Calculated properties

ensemble Monte Carlo (on r2SCAN's valleys corrected by HSE06) run on BaSrZnTeO6 in F-43m, bands: hse06, direction: fastest, kelvin: 300, field: 100, length: 50 (remark: with imaginary phonons left out) finished: maximum of the electron velocity–field curve = 2.30 10⁷ cm/s, electric field to reach 90% of the maximum electron drift velocity = 330 kV/cm, electron drift velocity vd at E = 100 kV/cm = 0.95 10⁷ cm/s, average electron energy at 100 kV/cm = 0.052 eV, electron ⟨v⟩ over the first 50 nm travelled at F = 100 kV/cm = 0.91 10⁷ cm/s, longitudinal electron mobility (∥ E, Monte Carlo) = 130 cm2/V·s